{"formula": "hexagonal tantalum(III) nitride", "sg": "P-6m2, hexagonal", "case": "interstitial Si (Si_{i}) diffusion", "xc": "HSE06 on r2SCAN geometries", "remark": "not checked against measurements; a hybrid on so coarse a k-mesh is unreliable in a metal", "migration barrier (within the (001) plane) [eV]": 2.94}
{"formula": "reaction in water of the NH2O⁻ anion with the silicon nitride model compound Si(OH)3-NH2 to break the Si–N bond", "case": "explicit solvation by 3 further H2O, 1 mol dm⁻³ etchant, associative mechanism as an alternative to the lowest route found", "xc": "ωB97M-V/SMD//B3LYP-D4", "remark": "this method missed its lab check; ωB97M-V's Si-N barriers are far below those from measured etch rates", "Gibbs energy barrier at 25 °C (largest rise from the reactants or any minimum reached first) [kJ/mol]": 62.3}
{"formula": "electron-induced dipolar dissociation of gaseous GeF(NH2) into GeF⁺ and NH2⁻", "xc": "r2SCAN-D4//ωB97X-D3(BJ)", "remark": "not checked against measurements", "thermochemical threshold energy at 0 K [eV]": 10.87}
{"formula": "the gas-phase dissociative electron attachment e⁻ + BMe2Br → BMe2⁻ + Br", "xc": "r2SCAN-D4//ωB97X-D3(BJ)", "remark": "not checked against measurements", "thermochemical threshold energy at 0 K [eV]": 4.62}
{"formula": "Ta(N(CH3)2)3 adsorbed on Al-terminated Al3Ta(110)", "xc": "rev-vdW-DF2", "shortest bond from adsorbate Ta to surface Al [Å]": 2.69, "shortest bond from adsorbate Ta to surface Ta [Å]": 2.88, "shortest bond from adsorbate N to surface Al [Å]": 2.01, "longest Ta-N bond length within the adsorbate [Å]": 2.25, "longest C-N bond length within the adsorbate [Å]": 1.48}
{"formula": "bilayer of WSSe (S-W-Se from the bottom) in AbA BaB stacking", "case": "stacking sequence read from the bottom up, capital letters denote anions", "xc": "optB86b-vdW", "remark": "not checked against measurements; sensitive to the choice of valence shells", "interlayer spacing between the facing atomic planes [Å]": 3.133}
{"formula": "a-Si3N4 surface bearing 4.3 NH2 groups and 4.3 NH groups per nm²", "case": "reaction [C2H3O2]* + MoCl5 → Cl* + [C2H3O2]MoCl4 at a full inhibitor layer of acetic acid (bound by AcOH + NH2* → C2H3O2* + NH3; 4.3 per nm²), less one molecule per cell,, 1.16 nm² slab cell, gas phase at 10 Pa", "xc": "transition-state theory on rev-vdW-DF2//r2SCAN+rVV10", "remark": "not checked against measurements; its edge-sharing tetrahedra may be unusually reactive; one patch of a glass that a learned potential made; the slab has a lower form; with estimated vibrations", "log10 of the rate constant of the reaction from the adsorbed state in s⁻¹ (400 °C)": -2.9}
{"formula": "single substitutional Sb impurity in the surface plane of Rh(100)", "xc": "rev-vdW-DF2", "remark": "this method missed its lab check on pure metals", "substitution energy (Sb taken from gaseous SbH3 minus 3/2 H2, Rh returned to solid Rh) [eV]": -3.64, "segregation energy (from the like site 3.7 Å deep, negative if this site is favored) [eV]": -1.93}
{"formula": "α-quartz SiO2", "sg": "P3221", "case": "As on Si's site next to interstitial F, charge -1, spin 1/2, about C1 symmetry", "xc": "r2SCAN on HSE06 geometries", "remark": "this charge is never the stable one", "net spin on all the As atoms [electrons]": 0.42, "net spin on all the F atoms [electrons]": 0.09, "net spin on all the O atoms [electrons]": 0.48, "net spin on all the Si atoms [electrons]": 0.01}
{"formula": "amorphous gallium zinc oxide with an atomic Ga:Zn ratio of 1:5", "case": "O atom (bonded to 4 Zn at 1.89 to 2.19 Å), defect-free, melt-quenched sample 1", "xc": "r2SCAN", "remark": "such values missed their lab check; a learned potential made the glass", "quadrupole coupling C_Q of ¹⁷O [MHz]": -3.22, "field-gradient asymmetry η": 0.69}
{"formula": "Ga(C6H15N)Cl3(cr) (SMILES code CCN(CC)CC for C6H15N)", "case": "molecular crystal, space group Pna21, 4 formula units per primitive cell, hypothetical packing copied from the Al analogue, an ordered model of a disordered crystal", "xc": "r2SCAN+rVV10//rev-vdW-DF2", "remark": "the same calculation in rev-vdW-DF2 missed its lab check on differences between like compounds", "static sublimation energy (no vibrations) [kJ/mol]": 114.4, "sublimation enthalpy at 298 K (estimated as the static energy minus 2RT) [kJ/mol]": 109.4}
{"formula": "PF3 adsorbed on Mo(110)", "xc": "detailed balance with unit sticking on rev-vdW-DF2", "remark": "this method missed its lab check on binding energies", "log10 of the desorption rate constant in s⁻¹ (200 °C)": 0.8, "log10 of the desorption rate constant in s⁻¹ (300 °C)": 3.5, "log10 of the desorption rate constant in s⁻¹ (400 °C)": 5.3}
{"formula": "Al + Ar system (two neutral atoms in free space)", "case": "lowest electronic state found, head-on collision, vs. center-of-mass energy", "xc": "scalar-relativistic LDA", "remark": "not checked against measurements", "distance of closest approach (at 1 eV) [Å]": 2.107, "distance of closest approach (at 3 eV) [Å]": 1.818, "distance of closest approach (at 10 eV) [Å]": 1.505, "distance of closest approach (at 30 eV) [Å]": 1.232, "distance of closest approach (at 100 eV) [Å]": 0.913, "distance of closest approach (at 300 eV) [Å]": 0.633}
{"formula": "aqueous conversion of [Zr(NO3)(OH)(H2O)5]²⁺ (dodecahedral, singlet, ligand bound by 2 O) to [Zr(NO3)(OH)(H2O)6]²⁺ (dodecahedral, singlet, ligand bound by 1 O)", "case": "balanced by liquid water; ligand, in any protonation state: nitrate", "xc": "ωB97M-V/SMD//B3LYP-D4 with no outer waters", "remark": "not checked against measurements", "standard Gibbs energy change at 25 °C [kJ/mol]": 15.2}
{"formula": "amorphous indium gallium oxide with an atomic In:Ga ratio of 1:2", "case": "O atom (bonded to 1 In and 2 Ga; 3.08 Å from the defect) at interstitial H (charge -1; as a hydroxyl; nearest metals Ga at 2.3 Å, Ga at 2.6 Å, Ga at 2.7 Å, In at 2.8 Å and Ga at 3.1 Å)", "xc": "LAK on r2SCAN geometries", "remark": "such values missed their lab check; a learned potential made the glass; metals trap two of the electrons, and in HSE06 such forms are almost never as stable as charge +1; includes a lasting rearrangement of the glass", "quadrupole coupling C_Q of ¹⁷O [MHz]": 4.72}
{"formula": "isolated slab with 8 metal-atom layers built from bulk P21/c Hf0.5Zr0.5O2 in the (011) orientation", "case": "Hf and Zr ordered on alternate planes, bare slab with its in-plane cell relaxed, areas taken before relaxation", "xc": "r2SCAN+rVV10", "remark": "not checked against measurements; the k-mesh can miss a band edge", "electron affinity (from the bulk band edge, mean of both faces) [eV]": 2.17}
{"formula": "hcp Ru (10-11) facet carrying one F adatom per cell", "case": "cut leaving the top layer 0.34 Å over the layer below, lateral cell area 105 Å²", "xc": "r2SCAN", "remark": "not checked against measurements", "fraction of reflected electrons that keep their in-plane wavevector": 0.83, "fraction of electrons reflected into another band": 0.56}
{"formula": "4H-carborundum", "case": "interstitial B (B_{i}), 4H host, orientation-averaged, 1×10²⁰ defects per cm³ in charge state +1, scattering by free electrons and holes omitted", "xc": "HSE06 (partly with r2SCAN force constants) + T-matrix and Boltzmann transport", "remark": "the same calculation in r2SCAN missed its lab check on dopants that give free carriers; the defect's scattering is probably a little low; from a small supercell, whose images affect the defect strongly", "lattice thermal conductivity at 300 K (with only the defect's force-constant change, as if it had no mass) [W/(m K)]": 291}
{"formula": "homogeneous gas reaction in which IrF6 and BH3 swap ligands to yield IrHF5 and BH2F", "xc": "PBE0-D3(BJ) on a saddle from the learned potential OrbMol-v2", "remark": "not checked against measurements; DFT didn't confirm this saddle; strong spin-orbit coupling is left out", "transition-state electronic energy relative to the separated reactants (quartet path, step 1 of 2) [kJ/mol]": -10.3}
{"formula": "cubic aluminium", "sg": "Fm-3m, cubic", "case": "1/2⟨110⟩ edge dislocation with an B interstitial, slip vector 1/2⟨110⟩ on (111), line sense along ⟨112⟩, one defect per 9.8 Å of dislocation length", "xc": "r2SCAN on PBEsol geometries", "remark": "this method missed its lab check", "binding energy to the dislocation (positive if they attract) [eV]": 0.62}
{"formula": "BN", "sg": "F-43m", "case": "substitutional Zn solute on the B site at a coherent (111) twin boundary, a rotation twin, charge -1", "xc": "HSE06 on r2SCAN geometries", "remark": "not checked against measurements", "segregation energy (on the site nearest the fault plane, negative if bound, from the side of the polar fault on which the guest's energy is lower) [eV]": -0.148}
{"formula": "V + Re system (two neutral atoms in free space)", "case": "lowest state found, referenced to the free atoms", "xc": "scalar-relativistic LDA", "remark": "not checked against measurements; lacks spin-orbit coupling, which matters here", "interaction energy (1.6 Å apart) [eV]": -4.483, "interaction energy (1.8 Å apart) [eV]": -6.413}
{"formula": "w-ZnS with a 180° domain wall on (11-20)", "case": "armchair 180° wall, a-lattice strained biaxially by +4%, ⊥ Ps", "xc": "PBEsol", "remark": "not checked against measurements", "wall energy [mJ/m²]": 126.4, "barrier for the whole wall to move one step [mJ/m²]": 108.3, "change in polarization across the wall [μC/cm²]": 117.5}
{"formula": "the aqueous cleavage of the Ta-N bond of TaO(OH)2-NHTaO(OH)2 (a cluster model of the oxidised surface of a nitride of Ta) by H3PO4", "case": "3 further explicit waters, etchant at 1 mol/L, a path on which the metal first binds the new group", "xc": "ωB97M-V/SMD//B3LYP-D4", "remark": "this method missed its lab check; the metal has fewer neighbors than in many solids, so may react far more easily than its film; the metal may hold too few waters; ωB97M-V's barriers on metals are below measured ones; forms with a further bridge, which can be much lower, were left out", "Gibbs energy barrier at 25 °C (largest rise from the reactants or any minimum reached first, even off the path) [kJ/mol]": 69.6, "log10 of the Eyring rate per bond in s⁻¹ (25 °C, 1 mol/L of etchant)": 0.6}